DFT results

PET-OMAD-S+D3(BJ) (machine-learned potential) predicts that the neutral selenium vacancy (V_Se) (site 2 of 4) in hexagonal ordered Ga0.75Al0.25Se [P63mc] (48-atom cell, from the pure elements) has a defect formation energy of 3.27 eV.

optB86b-vdW predicts that monoclinic Hf5Nb3In4 [Cm] (remark: doubtful: the average over energy may be far from the value at the Fermi level itself, and can even change the other way) has a density of states within about 0.4 eV of the Fermi level of 0.829 states/eV per atom.

r2SCAN+rVV10 gives cubic Ti3Sb [Pm-3n] a density of states within about 0.4 eV of the Fermi level of 1.403 states/eV per atom.

PBEsol gives orthorhombic Sc2ZrCoCu2Al3 [Amm2] a volume of 16.0 Å³/atom.

PBEsol gives indium replacing vanadium (In_V) (10-fold site) in orthorhombic SrV3O7 [Pmmn] (1 in 12) a substitution energy of 3.11 eV.

SevenNet-l3i5 (machine-learned potential) predicts that HfWTi2O8 [Cmmm] has a volume of 11.6 Å³/atom.

MS-PBEl gives orthorhombic CuGeO3 [Pmma] (remark: not the ground state) a largest spin moment on one atom of 0.000 μB.

HSEsol predicts that monoclinic Tl2HSBr(100) surface [P21/m] (18.0 Å film) has an electron affinity of 2.90 eV.

vdW-DF2 gives neutral interstitial hydrogen (H_i) in tetragonal CaNi8 [I4/mmm] (27-atom cell, from the pure elements) (remark: doubtful: it includes the strain energy of another functional's geometry) a defect formation energy of 0.40 eV.

PBEsol gives the (010) surface of CaIrO4 [P21/c] (5.1 Å film) an ionization energy of 5.44 eV.

r2SCAN predicts that tetragonal MgPd5Al4 [P4/mmm] has a density of states within about 0.2 eV of the Fermi level of 0.338 states/eV per atom.

BEEF-vdW predicts that orthorhombic Ag2Nb3Se6Te [Amm2] (remark: doubtful: it includes the strain energy of another functional's geometry) has an energy of formation of -0.61 eV/atom.

r2SCAN predicts that orthorhombic Ir3CoCu2Al6 [Pmm2] has a density of states within about 0.4 eV of the Fermi level of 0.308 states/eV per atom, a spin polarisation near the Fermi level of -9.66 % and a largest spin moment on one atom of 1.013 μB.

vdW-DF2 gives trigonal HfZr2SiC4(11-20) surface [P3m1] (6.9 Å film) an electron affinity of 3.29 eV.

PBEsol predicts that a neutral N vacancy (site 4 of 5) in Sc2GaAl2N5 [R3m] (40-atom cell, from the pure elements) has a defect formation energy of 3.98 eV.

PBEsol gives the neutral phosphorus vacancy (V_P) (site 3 of 6) in monoclinic ordered Ga0.875Al0.125P [Pm] (32-atom cell, from the pure elements) a defect formation energy of 3.52 eV.